Calculated properties

formula  symmetry  system  theory  remark  result
La₂PdIrIn₄  Amm2, No. 38  -  BEEF-vdW  -  near-Fermi-level density of states (DOS, window half-width ≈ 0.2 eV) 0.663 states/eV per atom
KRhS₂  P3̄m1, No. 164  -  r2SCAN  without LO-TO splitting  maximum zone-center phonon frequency (no LO-TO splitting) 327 cm-1
Ta₂BeCo₃  R3̄m, No. 166  -  MACE-MPA-0 (machine-learned potential)  -  E_f -0.27 eV atom⁻¹
Hf₃P₄  I4̄3d, No. 220  -  LDA  -  near-Fermi-level density of states (DOS, window half-width ≈ 0.4 eV) 0.205 states/eV per atom
Pd4InGaAl4  C2/m  -  PBEsol  -  atomic volume 16.6 Å3/atom
Ca2BiSb2  Immm  +1.2% biaxial strain in the (100) plane  rMS-RPBEl  -  near-Fermi-level density of states (DOS, window half-width ≈ 0.2 eV) 0.421 states/eV per atom; strain energy per atom 1.695 meV/atom; avg. in-plane stress (+ = tension) 0.665 GPa
V₄CrMn  P4/mmm, No. 123  -  HSEsol  -  calculated bandgap 0.00 eV
Sn₆STe₅  P3̄m1, No. 164  (101̄0) plane strained biaxially by -3%  PET-OMat-S (machine-learned potential)  -  strain energy per atom 9.269 meV/atom; avg. in-plane stress (+ = tension) -1.621 GPa
CsInBr₂  R3̄m, No. 166  (0001) plane strained biaxially by +2.25%  PBEsol  -  calculated minimum direct band gap 2.753 eV
Ru3CuAl4  Pmmm  -  PBEsol  -  atomic volume 13.1 Å3/atom
YNi2Al3  P6/mmm  -  PBEsol  -  atomic volume 15.5 Å3/atom
Rb₂KTeH  P4/mmm, No. 123  -  PBEsol  -  bulk modulus B 15 GPa
CoNiW₂As₄  P3̄m1, No. 164  -  r2SCAN  -  E_f -0.13 eV atom⁻¹
ScZrSi₂As₂  P4mm, No. 99  -  SG4  -  lowest Γ-point phonon frequency excluding acoustic modes (imaginary reported as negative) 86.53 cm-1
Mo₂ReSSe₅  Cm, No. 8  (001) plane strained biaxially by -1.6%  HSE06+D3(BJ)  -  atomic volume 17.9 Å3/atom
VWCN  P3m1, No. 156  uniaxial strain ∥ [112̄0]: +0.8%  PBEsol  -  near-Fermi-level density of states (DOS, window half-width ≈ 0.2 eV) 0.226 states/eV per atom; mean Fermi speed 2.728 10⁵ m/s; strain energy per atom 1.086 meV/atom; uniaxial tensile stress (negative in compression) 4.654 GPa